BEEF-vdW + harmonic transition-state theory on rescaled rev-vdW-DF2 geometries and vibrations gives outward migration of atomic oxygen at the silicon-terminated (10$\bar{1}$2) surface of TaSi$_{2}$ (O coverage 1.0 nm⁻², lowest-energy subsurface site (depth ≤ 2.15 Å) → lowest-energy adsorption site) (remark: not checked against measurements; a lower route may have been missed) a rate constant at 200 °C expressed as log₁₀(k/s⁻¹) of 4.8, a rate constant at 300 °C expressed as log₁₀(k/s⁻¹) of 6.2 and a rate constant at 400 °C expressed as log₁₀(k/s⁻¹) of 7.2.

LAK on r2SCAN geometries predicts that an O atom (bonded to 2 In and 2 Zn; 3.77 Å from the defect) at an O vacancy holding one H (charge +1; as H on metal; the missing O was bonded to 1 Ga and 2 Zn; nearest metals Ga at 1.9 Å, Zn at 2.0 Å, Zn at 2.3 Å, In at 3.0 Å and Ga at 3.4 Å) in amorphous In-Ga-Zn oxide (In:Ga:Zn = 5:1:3) (remark: such values missed their lab check; a learned potential made the glass) has a ¹⁷O quadrupole coupling constant (C_Q) of -3.21 MHz.

r2SCAN+rVV10 gives wurtzite ZnO with Sc on 4.17% of the cation sites and compensating vacancies on 2.08% of the cation sites (stress-free, one quasi-random Zn45Sc2O48 cell, uniform polarization reversal through the layered hexagonal structure) a half the switched polarization along c of 81.6 μC/cm2, an average anion displacement relative to the cations of 1.196 Å and an anion effective charge Z$_{eff}$ averaged over its displacement of -2.00 e.

LAK on r2SCAN geometries gives InGaZnO4 (R3m) with Sc on 25% of the Zn sites (3.1×10²¹ cm⁻³) (crystal with Ga and Zn in separate layers, periodic array of neutral dopants, at the undoped r2SCAN lattice, no spin-orbit coupling) (remark: the same calculation in HSE06 missed its lab check) a calculated band gap change of the undoped host at the same electron concentration in a jellium background of 0.034 eV, an absorption-edge blueshift for the pristine host with as many added electrons and a uniform compensating background of 2.003 eV, an electron optical effective mass (undoped host, same electron concentration, jellium background) of 0.644 m_e and an unscreened plasma frequency of the undoped host with the same number of electrons in a jellium background of 2.56 eV.

r2SCAN+rVV10 gives a (001)-oriented SrRuO$_{3}$/P4mm-PbTiO$_{3}$/SrRuO$_{3}$ heterostructure with SrO-terminated electrodes under short-circuit boundary conditions (17 cation planes thick, ending in TiO2, cubic perovskite SrRuO3 strained to fit the film, abrupt single-domain model, planes counted from the interface that the polarization points away from) (remark: not checked against measurements) a DOS at the Fermi level in cation layer 7 of 4.4e-07 per eV per cation, a DOS at the Fermi level in cation layer 8 of 6.8e-08 per eV per cation, a DOS at the Fermi level in cation layer 9 of 1.9e-07 per eV per cation, a DOS at the Fermi level in cation layer 10 of 4.2e-08 per eV per cation, a DOS at the Fermi level in cation layer 11 of 2.5e-06 per eV per cation and a DOS at the Fermi level in cation layer 12 of 8.2e-07 per eV per cation.

r2SCAN predicts that a Zn atom (bonded to 4 O; 2.36 Å from the defect) at interstitial H (charge -1; as a hydroxyl; nearest metals Zn at 2.4 Å, Ga at 2.5 Å, Zn at 2.5 Å, Zn at 2.5 Å and Ga at 3.0 Å) in amorphous Ga-Zn mixed oxide with a molar Ga-to-Zn ratio of 1:2 (remark: not checked against measurements; a learned potential made the glass; metals trap two of the electrons, and in HSE06 such forms are almost never as stable as charge +1; without the cell's charged background, about 0.2 eV higher per unit of positive charge; with the core hole its sign may differ) has a Zn 1s binding energy shift in the initial-state approximation, relative to the Zn mean in the pristine film of -0.20 eV and an initial-state zinc 1s core-electron binding energy minus that of the same atom without the defect of 0.17 eV.

r2SCAN on PBEsol geometries predicts that P randomly substituted for Rh in Rh (Fm$\bar{3}$m) (defect-to-lattice-site ratio 2.9:100) has a rough proportion of the projected density of states (PDOS) at the Fermi energy due to rhodium of 100 % and a rough proportion of the projected density of states (PDOS) at the Fermi energy due to phosphorus of 0.0 %.

r2SCAN+rVV10 predicts that In incorporated on the As sublattice ($\mathrm{In_{As}}$) in monoclinic As$_{2}$Te$_{3}$ (Wyckoff position 4i, 6-fold coordinated by Te, average bond length 2.87 Å) has a d$_{min}$(In–Te), q = 0 of 2.91 Å and an off-centre displacement of the In atom at charge 0 of 0.05 Å.

LAK on r2SCAN geometries predicts that an O atom (bonded to 4 In; 2.99 Å from the defect) at interstitial H (charge -1; as a hydroxyl; nearest metals Zn at 2.5 Å, In at 2.6 Å, In at 2.8 Å, In at 2.9 Å and In at 2.9 Å) in amorphous In-Zn oxide (In:Zn = 5:1) (remark: such values missed their lab check; a learned potential made the glass; it may ionize in a larger cell; metals trap two of the electrons, and in HSE06 such forms are almost never as stable as charge +1; includes a lasting rearrangement of the glass) has a ¹⁷O quadrupole coupling constant (C_Q) of 2.57 MHz.

r2SCAN + Boltzmann transport with a constant mean free path predicts that Li (Im$\bar{3}$m) (after r2SCAN structural relaxation) (remark: this method missed its lab check) has a Hall carrier concentration n$_{H}$ at 295 K (from the magnitude of the mean R$_{H}$) of 4.76 ×10²² cm⁻³ and a Hall mobility per nanometre of carrier mean free path (T = 295 K) of 1.36 cm²/Vs.

r2SCAN+rVV10 gives ZrCp(NMe2)3 adsorbed on 4H-SiC(0001), with one H on each top Si atom (coverage 1.02 per nm², intact) a q$_{ads}$ (Bader, net) of -0.01 e and a vacuum-level change caused by the adsorbate of -0.09 eV.

HSE06 predicts that the Si_C defect near the polar-face SiO$_{2}$/4H-SiC interface (in 4H-SiC, 3.0 Å from interface 2 on the C face (000$\bar{1}$) facing SiO$_{2}$, bonded to 4 Si) (remark: one site in one model) has a net spin moment, q = -1 of 1 μB, a nearest-neighbour distance of the Si atom (Si–Si), q = -1 of 2.172 Å, an atomic charge of Si in the intrinsic atomic orbital basis, charge state -1 of -0.21 e and a maximum Hirshfeld spin moment on a single atom (C), charge state -1 of 0.46 μB.